Computed values

MACE-MPA-0 (machine-learned potential) run on ordered GaAs0.75Sb0.25 (I-42m), neutral antimony vacancy defect (Vac(Sb)), 40-atom cell, from the pure elements finished: defect formation enthalpy ΔHf = 2.23 eV
HSE06 run on H2PbAlO2F3 (P-1), neutral F interstitial, 36-atom cell, from the pure elements finished: defect formation enthalpy ΔHf = 0.32 eV
PBEsol run on Cd6HgS5Se2 (R3m), neutral S vacancy (site 5 of 5), 42-atom cell, from the pure elements finished: defect formation enthalpy ΔHf = 2.73 eV
r2SCAN run on ZrLaBa2O6 (C2/m), neutral oxygen vacancy defect (Vac(O)) (4-fold site), 30-atom cell, from the pure elements finished: defect formation enthalpy ΔHf = -0.59 eV